First-principles data

[PBEsol on HSE06 geometries] diamond cubic Si (No. 227), pair made of a substitutional Au dopant and a substitutional Ge dopant (AuSi–GeSi), charge +1, spin 1, about Cs symmetry, nucleus: Ge with 3 Si at 2.39 to 2.40 Å and 1 Au at 2.57 Å, part of the defect, 2.57 Å from the atom with the most spin (remark: the ground state is unsure; the isotropic part lacks core polarization): isotropic ⁷³Ge hyperfine constant = 0.95 MHz, anisotropic ⁷³Ge hyperfine coupling constant b (A∥ = a + 2b) = -0.43 MHz
[HSE06 hybrid DFT] diamond-cubic Ge (No. 227), pair made of a substitutional B dopant and a substitutional S dopant (BGe–SGe), at the measured lattice, charge 0, spin 1/2, about Cs symmetry, nucleus: Ge with 4 Ge at 2.44 to 2.45 Å, 6.1 Å from the atom with the most spin (remark: the isotropic part lacks core polarization): isotropic ⁷³Ge hyperfine constant = -12.0 MHz, anisotropic ⁷³Ge hyperfine coupling constant b (A∥ = a + 2b) = -1.29 MHz
[r2SCAN on HSE06 geometries] tetragonal GeO2, Tc at the Ge position (TcGe), charge +1, spin 1, about C2h symmetry, nucleus: Ge with 6 O at 1.87 to 1.95 Å, 3.48 Å from the atom with the most spin, mean of 2 alike (remark: the ground state is unsure; the isotropic part lacks core polarization): isotropic ⁷³Ge hyperfine constant = -3.15 MHz, anisotropic ⁷³Ge hyperfine coupling constant b (A∥ = a + 2b) = -0.21 MHz
[PBEsol on HSE06 geometries] wurtzite AlN, pair made of Ca at the Al position and Ge at the Al position (CaAl–GeAl), charge +1, spin 1/2, about C1 symmetry, nucleus: Ge with 4 N at 1.81 to 1.88 Å, part of the defect, 5.25 Å from the atom with the most spin (remark: the isotropic part lacks core polarization): isotropic ⁷³Ge hyperfine constant = -0.03 MHz, anisotropic ⁷³Ge hyperfine coupling constant b (A∥ = a + 2b) = -0.07 MHz
[PBEsol on HSE06 geometries] alpha-quartz SiO2 (P3221), Ge on Si's site next to interstitial K, charge 0, spin 1/2, about C1 symmetry, nucleus: Ge with 4 O at 1.83 to 1.90 Å, part of the defect and with the most spin (remark: this charge is never the stable one; the isotropic part lacks core polarization): isotropic ⁷³Ge hyperfine constant = -772 MHz, anisotropic ⁷³Ge hyperfine coupling constant b (A∥ = a + 2b) = -10.8 MHz
[r2SCAN on HSE06 geometries] zincblende Si0.5Ge0.5, Fe at the Si position (FeSi), an ordered alloy, charge -2, spin 2, about Td symmetry, nucleus: Ge with 4 Si at 2.40 Å, 9.09 Å from the atom with the most spin, mean of 12 alike (remark: the isotropic part lacks core polarization): isotropic ⁷³Ge hyperfine constant = 1.14 MHz, anisotropic ⁷³Ge hyperfine coupling constant b (A∥ = a + 2b) = -0.02 MHz
[HSE06 hybrid DFT] hexagonal La2O3 (No. 164), pair made of Ge at the La position and Si at the La position (GeLa–SiLa), charge +1, spin 1/2, about C1 symmetry, nucleus: Ge with 3 O at 1.80 to 1.87 Å, part of the defect and with the most spin (remark: this charge is never the stable one; the isotropic part lacks core polarization): isotropic ⁷³Ge hyperfine constant = -612 MHz, anisotropic ⁷³Ge hyperfine coupling constant b (A∥ = a + 2b) = -19.5 MHz
[r2SCAN on HSE06 geometries] monoclinic ZrO2, pair made of Ge at the Zr position and Mg at the Zr position (GeZr–MgZr), charge -1, spin 1/2, about C1 symmetry, nucleus: Ge with 6 O at 1.85 to 2.04 Å, part of the defect, 1.85 Å from the atom with the most spin (remark: this charge is never the stable one; the isotropic part lacks core polarization): isotropic ⁷³Ge hyperfine constant = 8.66 MHz, anisotropic ⁷³Ge hyperfine coupling constant b (A∥ = a + 2b) = 0.26 MHz
[r2SCAN on HSE06 geometries] cubic Y2O3 (No. 206), pair made of Ge at the Y position and interstitial O (Ge_Y–O_i), charge 0, spin 1/2, on the Y site with 6 O at a mean 2.28 Å, about C1 symmetry, nucleus: Ge with 4 O at 1.75 to 1.81 Å, part of the defect, 3.83 Å from the atom with the most spin (remark: this charge is never the stable one; the isotropic part lacks core polarization): isotropic ⁷³Ge hyperfine constant = -16.6 MHz, anisotropic ⁷³Ge hyperfine coupling constant b (A∥ = a + 2b) = -1.33 MHz